According to DFT-PBEsol, InAlGaN2Sb in Cm (1 + 1 superlattice) has a density of 5.970 g/cc, a mean nearest-neighbour distance of 2.141 angstrom, a lattice parameter a of 6.128 angstrom, a unit-cell parameter b of 12.13 angstrom, a unit-cell parameter c of 6.118 angstrom and a conventional unit cell angle β of 117.9 deg.

At the DFT-r2SCAN level, HfSn3Se4S4 in R-3m, rhombohedral (2/2 superlattice) shows a density of 5.347 g/cc, a mean nearest-neighbour distance of 2.624 angstrom, a lattice parameter a of 7.571 angstrom, a unit-cell parameter c of 36.74 angstrom, an average distance from S to its 3 nearest neighbors of 2.591 angstrom and an average distance from Se to its 3 nearest neighbors of 2.701 angstrom.

At the DFT-PBE level, Pt2NiPdGe4 in Pm, monoclinic (1/1 superlattice) shows a density of 10.95 g/cc, a mean nearest-neighbour distance of 2.470 angstrom, a lattice parameter a of 5.705 angstrom, a unit-cell parameter b of 3.655 angstrom, a unit-cell parameter c of 6.153 angstrom and a conventional unit cell angle β of 90.18 deg.

At the DFT-PBEsol level, HfSnGeSiO8 in P2 (2 + 2 superlattice) shows a density of 7.281 g/cc, a mean nearest-neighbour distance of 1.786 angstrom, a lattice parameter a of 4.766 angstrom, a unit-cell parameter b of 10.55 angstrom, a unit-cell parameter c of 4.771 angstrom and a conventional unit cell angle β of 90.03 deg.

At the DFT-r2SCAN level, Au2CuIn in Pmmm, orthorhombic shows a density of 13.95 g/cc, a mean nearest-neighbour distance of 2.849 angstrom, a lattice parameter a of 3.860 angstrom, a unit-cell parameter b of 4.191 angstrom, a unit-cell parameter c of 4.211 angstrom and an average distance from Au to its 12 nearest neighbors of 2.892 angstrom.

At the DFT-PBEsol level, InGaAl2N4 in Pm, monoclinic (1/1 superlattice) shows a density of 5.165 g/cc, a mean nearest-neighbour distance of 1.923 angstrom, a lattice parameter a of 5.241 angstrom, a unit-cell parameter b of 3.221 angstrom, a unit-cell parameter c of 5.610 angstrom and a conventional unit cell angle β of 90.35 deg.

According to r2SCAN+D3(BJ), Ti2MoWSe8 in P-6m2, hexagonal (1/1 superlattice) has a density of 6.567 g/cc, a mean nearest-neighbour distance of 2.542 angstrom, a lattice parameter a of 3.383 angstrom, a unit-cell parameter c of 25.69 angstrom, an average distance from Mo to its 6 nearest neighbors of 2.544 angstrom and an average distance from W to its 6 nearest neighbors of 2.547 angstrom.

According to DFT-PBE, LuSbPNF2 in Pm, monoclinic (2/2 superlattice) has a density of 5.751 g/cc, a mean nearest-neighbour distance of 2.152 angstrom, a lattice parameter a of 7.081 angstrom, a unit-cell parameter b of 3.756 angstrom, a unit-cell parameter c of 8.324 angstrom and a conventional unit cell angle β of 98.01 deg.

According to DFT-PBEsol, In3AlPNSb2 in Pmm2, orthorhombic (1/1 superlattice) has a density of 5.573 g/cc, a mean nearest-neighbour distance of 2.411 angstrom, a lattice parameter a of 3.572 angstrom, a unit-cell parameter b of 4.398 angstrom, a unit-cell parameter c of 12.52 angstrom and an average distance from N to its 2 nearest neighbors of 1.949 angstrom.

According to DFT-r2SCAN, ZrTiSiGe in Pm has a density of 5.923 g/cc, a mean nearest-neighbour distance of 2.583 angstrom, a lattice parameter a of 5.218 angstrom, a unit-cell parameter b of 3.763 angstrom, a unit-cell parameter c of 6.847 angstrom and a conventional unit cell angle β of 90.23 deg.

According to DFT-PBE, AlBSb2 in P-4m2 has a density of 4.871 g/cc, a mean nearest-neighbour distance of 2.440 angstrom, a lattice parameter a of 4.023 angstrom, a unit-cell parameter c of 5.924 angstrom and an average distance from Al to its 4 nearest neighbors of 2.632 angstrom.

According to DFT-r2SCAN, Sn2SiGe in P2/m (1 + 1 superlattice) has a density of 4.995 g/cc, a mean nearest-neighbour distance of 2.571 angstrom, a lattice parameter a of 7.412 angstrom, a unit-cell parameter b of 4.267 angstrom, a unit-cell parameter c of 7.527 angstrom and a conventional unit cell angle β of 109.2 deg.

According to DFT-PBEsol, Ge2NbSiC2Sn2 in P3m1, trigonal (1/1 superlattice) has a density of 5.852 g/cc, a mean nearest-neighbour distance of 2.152 angstrom, a lattice parameter a of 3.624 angstrom, a unit-cell parameter c of 13.16 angstrom, a mean nearest-neighbour (NN) separation for silicon of 1.875 angstrom and a mean nearest-neighbour (NN) separation for niobium of 2.075 angstrom.

According to DFT-r2SCAN, MgSc2O4 in I4/mmm has a density of 3.919 g/cc, a mean nearest-neighbour distance of 1.890 angstrom, a lattice parameter a of 3.727 angstrom, a unit-cell parameter c of 10.87 angstrom and an average distance from Sc to its 9 nearest neighbors of 2.467 angstrom.

At the DFT-PBE level, Co2AgPd in P-6m2, hexagonal (1/1 superlattice) shows a density of 9.885 g/cc, a mean nearest-neighbour distance of 2.642 angstrom, a lattice parameter a of 2.705 angstrom, a unit-cell parameter c of 8.802 angstrom, an average distance from Ag to its 12 nearest neighbors of 2.742 angstrom and an average distance from Pd to its 12 nearest neighbors of 2.663 angstrom.

At the DFT-PBEsol level, TiNiCo2Si2 in P2_1/c, monoclinic (2/2 superlattice) shows a density of 6.577 g/cc, a mean nearest-neighbour distance of 2.299 angstrom, a lattice parameter a of 7.168 angstrom, a unit-cell parameter b of 6.764 angstrom, a unit-cell parameter c of 5.845 angstrom and a conventional unit cell angle β of 90.21 deg.

According to DFT-PBEsol, NiPd in P4/mmm (3 + 3 superlattice) has a density of 10.93 g/cc, a mean nearest-neighbour distance of 2.513 angstrom, a lattice parameter a of 2.649 angstrom, a unit-cell parameter c of 10.72 angstrom, an average distance from Ni to its 12 nearest neighbors of 2.533 angstrom and an average distance from Pd to its 12 nearest neighbors of 2.692 angstrom.

At the DFT-PBEsol level, cubic strontium hafnate in Pm-3m, cubic shows a density of 7.591 g/cc, a mean nearest-neighbour distance of 2.218 angstrom, a lattice parameter a of 4.096 angstrom and an average distance from Hf to its 6 nearest neighbors of 2.048 angstrom. Measurements on it find a = 4.08 Å (E2_1 (perovskite type)). Measurements on SrHfO3 (orthorhombic perovskite, Pnma) find a density of 7.6 g/cm³.

At the DFT-PBEsol level, MgZnO2 in Pmc2_1, orthorhombic shows a density of 4.261 g/cc, a mean nearest-neighbour distance of 1.968 angstrom, a lattice parameter a of 3.273 angstrom, a unit-cell parameter b of 5.613 angstrom, a unit-cell parameter c of 5.164 angstrom and an average distance from Mg to its 4 nearest neighbors of 1.970 angstrom.

At the DFT-r2SCAN level, KGeSb in P6_3mc, hexagonal shows a density of 4.020 g/cc, a mean nearest-neighbour distance of 2.971 angstrom, a lattice parameter a of 4.156 angstrom, a unit-cell parameter c of 12.90 angstrom and an average distance from Ge to its 3 nearest neighbors of 2.733 angstrom.

According to DFT-r2SCAN, BaCaZrNbO6 in Amm2, orthorhombic (2/2 superlattice) has a density of 5.466 g/cc, a mean nearest-neighbour distance of 2.156 angstrom, a lattice parameter a of 16.44 angstrom, a unit-cell parameter b of 5.780 angstrom, a unit-cell parameter c of 5.851 angstrom and an average distance from Nb to its 6 nearest neighbors of 2.044 angstrom.

According to DFT (LDA), YBiO2Cl2 in P4mm, tetragonal (1/1 superlattice) has a density of 6.648 g/cc, a mean nearest-neighbour distance of 2.486 angstrom, a lattice parameter a of 3.834 angstrom, a unit-cell parameter c of 6.812 angstrom, an average distance from Y to its 4 nearest neighbors of 2.251 angstrom and an average distance from Bi to its 4 nearest neighbors of 2.264 angstrom.

According to DFT-PBEsol, YNiIr in Pma2, orthorhombic (2/2 superlattice) has a density of 11.65 g/cc, a mean nearest-neighbour distance of 2.676 angstrom, a lattice parameter a of 5.222 angstrom, a unit-cell parameter b of 7.249 angstrom, a unit-cell parameter c of 5.118 angstrom and an average distance from Ir to its 6 nearest neighbors of 2.600 angstrom.

According to DFT-PBEsol, ScGaIn2O6 in P-3m1, trigonal (2/2 superlattice) has a density of 5.998 g/cc, a mean nearest-neighbour distance of 2.035 angstrom, a lattice parameter a of 3.390 angstrom, a unit-cell parameter c of 24.49 angstrom, an average distance from Sc to its 5 nearest neighbors of 2.021 angstrom and an average distance from Ga to its 5 nearest neighbors of 1.952 angstrom.